Simulation summary

With DFT-HSE06, we obtain for S on C's site in 4H-SiC (P63mc) (4H polytype, charge +1, spin 1/2, on the hexagonal site of C, about Cs symmetry, nucleus: Si with 3 C at 1.84 Å and 1 S at 2.31 Å, with the most spin) (remark: the isotropic part lacks core polarization) a ²⁹Si A-tensor principal component of least magnitude of -22.9 MHz, a ²⁹Si A-tensor principal component of second-largest magnitude of -23.1 MHz and a ²⁹Si principal hyperfine coupling constant of largest magnitude of -114 MHz.

With DFT-HSE06, we obtain for Ti in an interstitial position (Ti_i) in diamond cubic silicon (charge 0, spin 1, about C3v symmetry, nucleus: Si with 4 Si at 2.35 to 2.42 Å and 1 Ti at 2.75 Å, 2.75 Å from the atom with the most spin, mean of 3 alike) (remark: the ground state is unsure; the isotropic part lacks core polarization) a ²⁹Si A-tensor principal component of least magnitude of 3.89 MHz, a ²⁹Si A-tensor principal component of second-largest magnitude of 4.89 MHz and a ²⁹Si principal hyperfine coupling constant of largest magnitude of -11.0 MHz.